Computed values

Crystal & Symmetry & Method & Result \\
\hline
Na5Ba4SrMg5Ga5Se20 & P1, #1 & DFT (r2SCAN) & ε_∞ 4.97; frequency of the lowest Γ-point optical mode 27 cm-1; maximum zone-center phonon frequency with LO-TO splitting 339 cm-1; mean polar phonon frequency 70 cm-1 \\
BaCdSiS4 & Ama2, #40 & DFT (r2SCAN) & ε_∞ 4.58 \\
Ni2Ge3O8 & C2/m, #12 & HSE06, on the structure from r2SCAN+U & ε_∞ 3.77 \\
LiSr2Al(CN2)4 & Pban, #50 & r2SCANh & ε_∞ 3.30; frequency of the lowest Γ-point optical mode 57 cm-1; maximum zone-center phonon frequency with LO-TO splitting 2272 cm-1 \\